Formula	System	Method	Remark	Energy of the transition state less that on the clean surface, both relative to the gas [eV]
the reaction HCOOH* → CHOH* + O* on Ru(0001) precovered with 1.3 PhEt per nm²	1.59 nm² cell, PhEt: ethylbenzene	optB88-vdW//rev-vdW-DF2	the same calculation in rev-vdW-DF2 missed its lab check on clean surfaces' barriers; the clean surface's cell may differ in width	-0.01
reaction Rh(C2H4)2(Cp)* → Rh(cyclo[CCHCHCHCH])(C2H4)2* + H* on Rh(111) precovered with 1.9 (Cp) per nm²	periodic surface cell of 1.57 square nanometres	RPBE//rev-vdW-DF2	-	0.53
the reaction MoF* → Mo* + F* on Si-terminated tetragonal MoSi2(112) precovered with 12.1 F per nm²	1.24 nm² cell	optB88-vdW//rev-vdW-DF2	the same calculation in rev-vdW-DF2 missed its lab check on clean surfaces' barriers; the barrier may be too high, as the path starts above the reactants' lowest state; the surface itself rearranges; the layer rearranges into a higher form than its reference, and a lower one may exist; may include a further rebuilding of the surface	2.72
dissociation step Ni(PF$_3$)$_4$(ad) → Ni(PF$_3$)$_3$(ad) + PF$_3$(ad) on Ni/Si-terminated NiSi(111) precovered with 13.0 × 10¹⁴ Si atoms/cm²	periodic surface cell of 1.54 square nanometres	rev-vdW-DF2	this method missed its lab check on clean surfaces' barriers; the surface itself rearranges; the search may have missed a lower arrangement of the layer; the clean surface was searched harder than the layer; the clean surface's cell may differ in width; it binds differently on the clean surface	-0.20
H$_2$* + F* → HF* + H* on Ir(111) predosed to 7.8 F per nm²	periodic surface cell of 1.03 square nanometres	r2SCAN+rVV10//rev-vdW-DF2	the same calculation in rev-vdW-DF2 missed its lab check on clean surfaces' barriers; it binds differently on the clean surface; the clean surface's value is doubtful	-0.60
reaction H2* → 2 H* on Al/Sc-terminated Al3Sc(111) precovered with 13.8 Al per nm²	periodic surface cell of 1.16 square nanometres	optB88-vdW//rev-vdW-DF2	the same calculation in rev-vdW-DF2 missed its lab check on clean surfaces' barriers; only an estimate, as no saddle converged; it binds differently on the clean surface	0.44
the reaction AlH(CH3)2* → AlH(CH3)* + CH3* on Al-terminated θ-CuAl2(001) precovered with 2.2 acac per nm²	1.83 nm² cell, acac: acetylacetonate	r2SCAN+rVV10//rev-vdW-DF2	the same calculation in rev-vdW-DF2 missed its lab check on clean surfaces' barriers; the layer has a lower arrangement that the search missed; the surface itself rearranges; counts from the reactant's rearranged layer; the clean surface's cell may differ in width	0.01
reaction Ni(iPr-amd)2* → Ni(CH3CH(CH3)NC(CH3)NC(CH3)CH3)(iPr-amd)* + H* on Al/Ni-terminated NiAl(110) precovered with 21.9 Ni per nm²	1.64 nm² cell, iPr-amd: N,N'-diisopropylacetamidinate	r2SCAN+rVV10//rev-vdW-DF2	the same calculation in rev-vdW-DF2 missed its lab check on clean surfaces' barriers; the barrier may be far too high, as the path may not begin at the reactant's lowest pose; the surface itself rearranges; may include the slab's own magnetism; the clean surface was searched harder than the layer; it binds differently on the clean surface	-1.85
dissociation of adsorbed SiF$_4$ into adsorbed SiF$_3$ and F on Si-precovered Mo(110) (14.3 Si atoms per nm²)	periodic surface cell of 1.12 square nanometres	optB88-vdW//rev-vdW-DF2	the same calculation in rev-vdW-DF2 missed its lab check on clean surfaces' barriers; the clean surface's value is doubtful; it binds differently on the clean surface	0.72
the reaction NH* + O* → OH* + N* on Si-terminated CoSi2(111) precovered with 5.4 SiCl per nm²	1.12 nm² cell	r2SCAN+rVV10//rev-vdW-DF2	the same calculation in rev-vdW-DF2 missed its lab check on clean surfaces' barriers; only an estimate, as no saddle converged; the top lies below the separated reactants or products	-0.07
reaction Si3H8* + Cl* → SiH3SiH2SiH2* + HCl* on Si-terminated C54-TiSi2(111) precovered with 10.3 Cl per nm²	periodic surface cell of 1.36 square nanometres	RPBE//rev-vdW-DF2	the layer has a lower arrangement that the search missed; the barrier may be too high, as the path starts above the reactants' lowest state; the surface itself rearranges; may include a further rebuilding of the surface; it binds differently on the clean surface	2.96
the reaction SiCl* + H* → HCl* + Si* on Co/Si-terminated CoSi(100) precovered with 16.2 Si per nm²	1.17 nm² cell	r2SCAN+rVV10//rev-vdW-DF2	the same calculation in rev-vdW-DF2 missed its lab check on clean surfaces' barriers; the barrier may be far too high, as the path may not begin at the reactant's lowest pose; the surface itself rearranges; the layer rearranges into a lower form than its reference; the layer is metastable; the slab's lower magnetic state isn't used; it binds differently on the clean surface	0.44
reaction Ta((CH3)3CN)(N(CH3)2)3* → Ta((CH3)3CN)(CH3NCH2)(N(CH3)2)2* + H* on Al-terminated Al3Ta(110) precovered with 15.1 H per nm²	periodic surface cell of 1.86 square nanometres	optB88-vdW//rev-vdW-DF2	the same calculation in rev-vdW-DF2 missed its lab check on clean surfaces' barriers; it binds differently on the clean surface	1.87